Within PBE, LaSBr (Pmn2₁, no. 31) (remark: without LO-TO splitting) is found to have a top zone-centre optical mode of 251 cm^-1. Within PBEsol, NdTaO₄ (P2₁, no. 4) (remark: without LO-TO splitting) is found to have a top zone-centre optical mode of 871 cm^-1.